DFT results

Formula	Symmetry	Case	Functional	Remark	Result
amorphous Ga-Zn oxide (Ga:Zn = 1:1)	-	O atom (bonded to 1 Ga and 2 Zn; 3.81 Å from the defect) at interstitial H (charge +1; as a hydroxyl; nearest metals Ga at 2.4 Å, Zn at 2.6 Å, Ga at 3.2 Å, Zn at 3.4 Å and Zn at 3.6 Å)	HSE06 on r2SCAN geometries	such values missed their lab check; a learned potential made the glass; includes a lasting rearrangement of the glass	nuclear quadrupole coupling constant C_Q of ¹⁷O 5.28 MHz
α-cristobalite SiO$_{2}$(101) with a single-silanol density of 4.9 nm⁻²	-	band of the bend of OH bonded to Hf (mixed with the motion of the slab's own bonds; torsion of OH bonded to Si; one mode per cell) at the reacting site before the step Hf-O-H* + ZnEt2 → Hf-O-ZnEt* + C2H6 (earlier: HfCl4 binds at O-H and loses Cl as HCl, then H2O replaces the grafted group's Cl with OH, releasing HCl (three times)), A$_{cell}$ = 1.6 nm²	r2SCAN+rVV10	less sure, as it couples to atoms that were held	contribution of the assigned motion to the band 41 %
diamond cubic Si	Fd$\bar{3}$m	$\mathrm{Te_{Si}}$–$\mathrm{S_{Si}}$, charge +1, spin 1/2, about Cs symmetry, nucleus: Te with 3 Si at 2.56 to 2.57 Å, part of the defect, 4.04 Å from the atom with the most spin	DD-PBE0 on HSE06 geometries	probably depends on the cell's size; sensitive to the k-mesh	net unpaired spin inside the atomic Voronoi polyhedron 0.013 electrons
(CH$_{3}$)$_{3}$CNH$_{2}$(ads) → CH$_{3}$C(CH$_{2}$)(CH$_{3}$)NH$_{2}$(ads) + H(ads) on Mo(110) at an O precoverage of 10.7 nm⁻²	-	lateral cell area: 1.12 nm²	harmonic transition-state theory on RPBE//rev-vdW-DF2	the layer has a lower arrangement that the search missed; the layer rearranges into a higher form than its reference, and a lower one may exist; any barrier to entering the layer is left out; may be too fast, as any rise to the separated fragments isn't counted	log₁₀ of the reaction probability per gas-surface collision at 300 °C, without blocking by the layer -13.6
Ta	Im$\bar{3}$m	In solute substituting for Ta at the 71° mixed dislocation with Burgers vector 1/2⟨111⟩, b = 1/2⟨111⟩, ξ ∥ ⟨111⟩, (110) glide plane, defect repeated periodically every 8.5 Å along the line	DFT (PBEsol)	the same calculation in r2SCAN missed its lab check	segregation energy to the dislocation, sign chosen so that positive means attraction 0.11 eV
reaction Ti(CH$_{3}$)$_{2}$* + H* → Ti(CH$_{3}$)* + CH$_{4}$* on the Si/Ti-terminated Ti$_{5}$Si$_{3}$(0001) surface	-	-	RPBE//rev-vdW-DF2	this method puts whole depositions too far uphill; the program warned about an electronic state	ΔE of reaction with adsorbates at infinite separation 1.00 eV
non-crystalline Ru$_{45}$Ta$_{30}$N$_{25}$	-	prepared by the melt-quenching technique	DFT (PBEsol)	a learned potential made the glass	closest N···N contact 2.44 Å; closest N···Ta contact 1.94 Å; closest N···Ru contact 1.91 Å; closest Ta···Ta contact 2.73 Å; closest Ta···Ru contact 2.37 Å; closest Ru···Ru contact 2.34 Å
rutile TiO$_{2}$	P4$_{2}$/mnm	$\mathrm{Mo_{Ti}}$, total spin moment of 2 μB in the 0 charge state and 3 μB in the -1 charge state, with a metastable structure in the 0 charge state	HISS	depends on the cell's size	mass-weighted displacement ΔQ between charge states 0 and -1 1.20 amu^½ Å; largest atom displacement on changing charge state, 0/-1 0.10 Å
SiH$_{3}$/CH$_{3}$-covered tetragonal WSi$_{2}$(112) (Si-terminated, 4.8 CH$_{3}$/nm²)	-	lateral cell area: 1.24 nm²	RPBE//rev-vdW-DF2	the same calculation in rev-vdW-DF2 missed its lab check on clean surfaces	formation energy relative to SiH$_{4}$(g) and H$_{2}$(g) 0.70 eV
GaSb:Se (F-43m, [Se] = 1.1×10²¹ cm⁻³, 6.25% of the Sb sublattice)	-	periodic doping, neutral charge state, lattice vectors held at pristine r2SCAN+rVV10 values, SOC off	r2SCAN meta-GGA	the same calculation in HSE06 missed its lab check	calculated E$_{g}$(doped) − E$_{g}$(undoped), taken between host-like band edges -0.231 eV
the reaction Co(tmeda)Cl2* + SiH3* → Co(tmeda)Cl* + SiH3Cl* on Co/Si-terminated CoSi2(110)	-	tmeda: tetramethylethylenediamine	r2SCAN+rVV10//rev-vdW-DF2	this method puts whole depositions too far uphill	ΔE of reaction with adsorbates at infinite separation 0.47 eV
bare hexagonal La2O3(0001)	-	O atom (bonded to H and C, and to La of the surface; donating an H bond to O) of intact adsorbed hexafluoroacetylacetone (enol), coverage 0.83 per nm²	HSE06 ΔSCF on r2SCAN+rVV10 geometries	not checked against measurements; a little less sure, as it converged slowly	O 1s CLS relative to the O bonded to H and C in gas-phase hexafluoroacetylacetone (Hhfac) -3.03 eV
4H-SiC	-	$\mathrm{Pt_{Si}}$, 4H polytype, charge 0, spin 1, on the hexagonal site of Si, about Cs symmetry, nucleus: Pt with 4 C at 2.03 to 2.09 Å, part of the defect and with the most spin	HSE06 hybrid DFT	the ground state is unsure	net unpaired spin inside the atomic Voronoi polyhedron 0.661 electrons; atomic s spin population ρ$_{s}$ (PAW sphere) -0.002 electrons; local p-channel spin population (PAW-sphere projection) 0.056 electrons; d-orbital spin population in the atom's PAW sphere 0.424 electrons
Si-O bond cleavage of cluster Si(CH$_{2}$CH$_{2}$CF$_{3}$)(OH)$_{2}$-OSiH$_{3}$ (modelling a low-k film or a silane monolayer) by aqueous HF with H$_{3}$O⁺	-	with 3 extra water molecules treated explicitly, 1 mol L⁻¹ preassembled etchant, via an associative pathway	ωB97M-V/C-PCM//B3LYP-D4	this method missed its lab check	ΔG‡ of TS4 (Si–O bond scission) measured from the separated reactants at 25 °C 49.2 kJ mol⁻¹; Gibbs free energy of the product complex relative to the separated reactants at 25 °C 21.7 kJ mol⁻¹
baddeleyite (ZrO$_{2}$)	-	$\mathrm{Ni_{Zr}}$, charge -2, spin 1, about C1 symmetry, nucleus: O with 2 Zr at 2.00 to 2.03 Å and 1 Ni at 2.04 Å, 2.04 Å from the atom with the most spin	HSE06 hybrid DFT	-	a$_{iso}$(¹⁷O) -19.7 MHz; ¹⁷O dipolar hyperfine coupling T (A∥ = a$_{iso}$ + 2T) -5.44 MHz; ¹⁷O quadrupole coupling constant -0.86 MHz; EFG asymmetry parameter η 0.60; net unpaired spin inside the atomic Voronoi polyhedron 0.053 electrons; atomic s spin population ρ$_{s}$ (PAW sphere) 0.005 electrons
monoclinic HfO$_{2}$	-	$\mathrm{Se_{O}}$, charge +1, spin 1/2, on the O site with 3 Hf at a mean 2.08 Å, about C1 symmetry, nucleus: Se with 2 O at 2.44 to 2.55 Å and 4 Hf at 2.49 to 2.91 Å, part of the defect and with the most spin	HSE06 hybrid DFT	this charge is never the stable one; the isotropic part lacks core polarization; in a test radical the isotropic part was over 25% off the all-electron value	smallest-magnitude principal value of the ⁷⁷Se hyperfine tensor -308 MHz; principal Se-77 HFCC of intermediate magnitude -314 MHz; ⁷⁷Se A-tensor principal component of greatest magnitude 661 MHz